DFT results

Crystal & Space group & Method & Result \\
\hline
tetragonal Ti4WCo3 & P4/mmm & SevenNet-l3i5 (machine-learned potential) & frequency of the lowest Γ-point optical mode (negative values denote imaginary frequencies) 22.12 cm-1 \\
monoclinic Ga2SeTe2 & Cm & r²SCAN+D4 & one-third of the trace of the high-frequency dielectric tensor 8.179; long-wavelength index of refraction (isotropic average) 2.860 \\